Computed values

In2O3 with an amorphous structure, In atom (bonded to 5 O; 3.83 Å from the defect) at an O vacancy (charge 0; the missing O was bonded to 3 In; nearest metals In at 1.7 Å, In at 2.0 Å, In at 2.6 Å, In at 3.8 Å and In at 3.8 Å) | DFT-r2SCAN (remark: such values missed their lab check, which had only other elements; a learned potential made the glass; it may ionize in a larger cell) | quadrupole coupling C_Q of ¹¹⁵In 209 MHz | field-gradient asymmetry η 0.67
amorphous In-Ga-Zn-O (In:Ga:Zn = 2:1:1), In atom (bonded to 5 O at 2.09 to 2.36 Å), defect-free, quenched sample 3 | r2SCAN with semicore states (remark: such values missed their lab check, which had only other elements; a learned potential made the glass) | quadrupole coupling C_Q of ¹¹⁵In -162 MHz
amorphous InGaZnO4 of low density (5.24 g/cm³), In atom (bonded to 6 O at 2.05 to 2.41 Å), defect-free, quenched sample 3 | DFT-r2SCAN (remark: such values missed their lab check, which had only other elements; a learned potential made the glass) | quadrupole coupling C_Q of ¹¹⁵In 239 MHz | field-gradient asymmetry η 0.13
amorphous oxide of In and Ga in the atomic ratio 3:1, In atom (bonded to 5 O at 2.06 to 2.21 Å), defect-free, quenched sample 2 | r2SCAN with semicore states (remark: such values missed their lab check, which had only other elements; a learned potential made the glass) | quadrupole coupling C_Q of ¹¹⁵In 397 MHz